Calculated properties

PtInTe [Pbca] was studied in r2SCAN+rVV10, where its energy of formation equals -0.54 eV/atom. Within r2SCAN+U, tetragonal iron rhodium oxide (FeRh2O4) [I4_1/amd, #141] is found to have a net moment of 0.00 μB/atom.